First-principles data

Crystal & Symmetry & System & Theory & Remark & Result \\
\hline
cubic Y2O3 & Ia-3 & Ca on Y's site next to Hf on Y's site, charge -1, spin 1/2, on the Y site with 6 O at a mean 2.28 Å and the Y site with 6 O at a mean 2.28 Å, about C1 symmetry, nucleus: Ca with 6 O at 2.35 to 2.46 Å, part of the defect, 5.4 Å from the atom with the most spin & HSE06 hybrid DFT & - & calcium-43 NQCC -4.25 MHz; EFG asymmetry parameter η 0.20; net unpaired spin inside the atomic Voronoi polyhedron 0.000 electrons \\
ordered Hf0.5Zr0.5O2 & Pc & F–Y complex (F_{O}–Y_{Zr}), polar orthorhombic phase, Hf and Zr in alternate (001) planes, charge +1, spin 1/2, on the O site with 1 Hf and 2 Zr at a mean 2.11 Å, about C1 symmetry, nucleus: Y with 1 F at 2.20 Å and 6 O at 2.20 to 2.37 Å, part of the defect, 2.37 Å from the atom with the most spin & HSE06 hybrid DFT & a lower, rearranged state exists & net unpaired spin inside the atomic Voronoi polyhedron -0.002 electrons; d-orbital spin population in the atom's PAW sphere -0.003 electrons \\
reaction NH* → H* + N* on Al/Cu-terminated η2-CuAl(001) (axes b < c < a) & - & - & harmonic transition-state theory on RPBE//rev-vdW-DF2 & - & lg(k_fwd/s⁻¹) at 200 °C -5.6; lg(k_fwd/s⁻¹) at 300 °C -2.4; lg(k_fwd/s⁻¹) at 400 °C -0.1; log₁₀(k_−1/s⁻¹), reverse step, per site with θ = 1 for each reacting adsorbate, T = 300 °C 2.3 \\
low quartz (SiO2) & - & C–Hf complex (C_{O}–Hf_{Si}), minimum-energy configuration at every charge state & HSE06 hybrid DFT & depends on the cell's size; the supercell may bias an open shell's anisotropy; not checked against measurements & shift of the defect formation energy on -1.5% hydrostatic volume change, q = +1, Fermi level pinned at the valence band maximum 32 meV; shift of the defect formation energy on +1.5% hydrostatic volume change, q = +1, Fermi level pinned at the valence band maximum -19 meV; strain-induced shift in formation energy under -2% in-plane biaxial strain on (001), q = +1, E_F = E_VBM 192 meV; strain-induced shift in formation energy under +2% in-plane biaxial strain on (001), q = +1, E_F = E_VBM -110 meV; formation energy at -1% strain under [100] uniaxial stress relative to the unstrained crystal, charge state +1, energetically most favourable orientation, Fermi level at the valence band maximum -51 meV; formation energy at +1% strain under [100] uniaxial stress relative to the unstrained crystal, charge state +1, energetically most favourable orientation, Fermi level at the valence band maximum -111 meV \\